DFT results

crystal  case  theory  remark  thermodynamic threshold energy at 0 K [eV]
the gas-phase dissociative ionization e⁻ + IrCp(C2Me2) → Ir(C2Me2) + Cp⁺ + 2 e⁻  C2Me2: 2-butyne  r2SCAN-D4//ωB97X-D3(BJ)  not checked against measurements  12.91
the gas-phase dissociative ionization e⁻ + Ga(tBu) → Ga⁺ + tBu + 2 e⁻  -  CCSD(T)//ωB97X-D3(BJ)  not checked against measurements  8.20
gas-phase ion-pair dissociation e⁻ + HOCH$_{2}$CH$_{2}$OH → HOCH$_{2}$CH$_{2}$O⁺ (rearranged) + H⁻ + e⁻  parent molecule: ethylene glycol  CCSD(T)//ωB97X-D3(BJ)  not checked against measurements  10.26
gas-phase dissociative electron attachment e⁻ + BMe(OMe) → BMe + OCH3⁻  -  B2GP-PLYP-D3(BJ)//ωB97X-D3(BJ)  not checked against measurements  3.28
the gas-phase dissociative ionization e⁻ + EtSH → CH3CHSH⁺ + H + 2 e⁻  parent molecule: ethanethiol  CCSD(T)//ωB97X-D3(BJ)  not checked against measurements  10.89
the gas-phase dissociative electron attachment e⁻ + CuCl(SMe2) → Cu(SMe2)⁻ (as loosely held pieces) + Cl  -  PBE0-D3(BJ)//ωB97X-D3(BJ)  not checked against measurements; a ground state's spin is unsure  4.07
process e⁻ + RuBr$_{2}$(CO)$_{4}$ → RuBr$_{2}$(CO)$_{3}$⁻ + CO (DEA, gas phase)  -  B2GP-PLYP-D3(BJ)//ωB97X-D3(BJ)  not checked against measurements  -1.66
gas-phase dissociative ionization e⁻ + RhMe2 → RhMe + CH3⁺ + 2 e⁻  -  CCSD(T)//ωB97X-D3(BJ)  not checked against measurements; a ground state's spin is unsure  12.23
gas-phase dissociative electron attachment e⁻ + BCl3(PMe3) → BCl3⁻ + PMe3  -  B2GP-PLYP-D3(BJ)//ωB97X-D3(BJ)  not checked against measurements  0.87
electron-impact ion-pair formation from gas-phase CHF$_{2}$I giving CF$_{2}$I⁺ and H⁻  -  ωB97M-V//ωB97X-D3(BJ)  not checked against measurements  11.43
electron-impact ion-pair formation from gas-phase OsF$_{4}$ giving OsF$_{3}$⁺ and F⁻  -  B2GP-PLYP-D3(BJ)//ωB97X-D3(BJ)  not checked against measurements; a ground state's spin is unsure  10.55
gas-phase electron-impact dissociative ionization Al(NCO) + e⁻ → NCO⁺ + Al + 2e⁻  -  PBE0-D3(BJ)//ωB97X-D3(BJ)  not checked against measurements  16.91
the gas-phase dissociative electron attachment e⁻ + OsCp2 → OsCp + Cp⁻  -  B2GP-PLYP-D3(BJ)//ωB97X-D3(BJ)  not checked against measurements; a structure keeps a stray imaginary mode  5.10
the gas-phase dissociative electron attachment e⁻ + SeO2F → SeO2⁻ + F  -  CCSD(T)//ωB97X-D3(BJ)  not checked against measurements  -0.11
gas-phase dissociative electron attachment e⁻ + Si(OH)(OMe)3 → Si(OH)(OMe)2 + OCH3⁻  -  r2SCAN-D4//ωB97X-D3(BJ)  not checked against measurements  3.56
gas-phase dissociative electron attachment e⁻ + SnH3(SiMe3) → SnH3⁻ + SiMe3  -  ωB97M-V//ωB97X-D3(BJ)  not checked against measurements  1.13
gas-phase dissociative electron attachment e⁻ + MgCl(OiPr) → Mg(OiPr)⁻ + Cl  -  ωB97M-V//ωB97X-D3(BJ)  not checked against measurements  3.57
gas-phase dissociative ionization e⁻ + Ga(MeCp)Me → Ga(MeCp)⁺ + CH3 + 2 e⁻  -  ωB97M-V//ωB97X-D3(BJ)  not checked against measurements  8.11
gas-phase dissociative electron attachment e⁻ + Hdmae → dmae + H⁻  parent molecule: 2-dimethylaminoethanol, dmae: 2-dimethylaminoethoxyl radical  B2GP-PLYP-D3(BJ)//ωB97X-D3(BJ)  not checked against measurements  3.92
the gas-phase dissociative electron attachment e⁻ + PO2H → PO2 + H⁻  -  PBE0-D3(BJ)//ωB97X-D3(BJ)  not checked against measurements  2.72
electron-attachment-induced fragmentation of vapor-phase SO$_{2}$Br$_{2}$ into SO$_{2}$Br⁻ and neutral Br  -  PBE0-D3(BJ)//ωB97X-D3(BJ)  not checked against measurements  -2.13
gas-phase dissociative electron attachment e⁻ + PdCpF → PdCp⁻ (rearranged) + F  -  ωB97M-V//ωB97X-D3(BJ)  not checked against measurements; a ground state's spin is unsure  2.37
the gas-phase dissociative ionization e⁻ + V(OMe)3 → V(OMe)2⁺ + OCH3 + 2 e⁻  -  ωB97M-V//ωB97X-D3(BJ)  not checked against measurements  10.42
dissociative electron attachment to gas-phase SiCl$_{3}$(SH) yielding Cl⁻ and SiCl$_{2}$(SH)  -  ωB97M-V//ωB97X-D3(BJ)  not checked against measurements  1.11
the gas-phase dissociative electron attachment e⁻ + RuCp(SiH3)(CO)2 → RuCp(SiH3)(CO)⁻ (rearranged) + CO  -  PBE0-D3(BJ)//ωB97X-D3(BJ)  not checked against measurements  0.76
gas-phase ion-pair formation e⁻ + HfEtCl → HfCl⁺ + C2H5⁻ + e⁻  -  ωB97M-V//ωB97X-D3(BJ)  not checked against measurements; the spin-orbit correction may lower a closed shell slightly too much; spin-contaminated  10.13
gas-phase dipolar dissociation e⁻ + NiCl$_{2}$(AsH$_{3}$) → NiCl$_{2}$⁻ + AsH$_{3}$⁺ + e⁻  -  B2GP-PLYP-D3(BJ)//ωB97X-D3(BJ)  not checked against measurements  6.92
the gas-phase dissociative electron attachment e⁻ + CFCl3 → CCl3 + F⁻  -  B2GP-PLYP-D3(BJ)//ωB97X-D3(BJ)  not checked against measurements  1.02
gas-phase reaction e + RhO(OH) → OH⁺ + RhO + 2e  -  r2SCAN-D4//ωB97X-D3(BJ)  not checked against measurements  16.28
gas-phase dissociative ionization e⁻ + EtSH → C2H5 + SH⁺ + 2 e⁻  parent molecule: ethanethiol  r2SCAN-D4//ωB97X-D3(BJ)  not checked against measurements  13.25
the gas-phase dissociative electron attachment e⁻ + HNO3 → HONO⁻ + O  parent molecule: nitric acid  CCSD(T)//ωB97X-D3(BJ)  not checked against measurements  2.72
the gas-phase dissociative ionization e⁻ + GeHF3 → GeF3⁺ + H + 2 e⁻  -  B2GP-PLYP-D3(BJ)//ωB97X-D3(BJ)  not checked against measurements  13.66